First-principles data

Formula & Symmetry & System & Functional & Result \\
\hline
Mo1 N2 Zn1 & P6$_{3}$/mmc & +1% (0001) biaxial strain, out-of-plane dimension fixed & GLLB-SC & calculated E$_{g}$ (direct) 1.657 eV \\
As1 Cs4 P1 Zn1 & R3m & - & HSE06 & cell volume per atom 45.2 A^3/atom \\
ordered In$_{0.75}$Al$_{0.25}$As & Amm2 & - & revPBE0 & calculated E$_{g}$ (direct) 1.587 eV \\
antiperovskite Mn4N & Pm-3m & +0.5% uniaxial strain along [001] & PET-OMat-S (machine-learned potential) & frequency of the lowest Γ-point optical mode (negative values denote imaginary frequencies) 87.78 cm-1 \\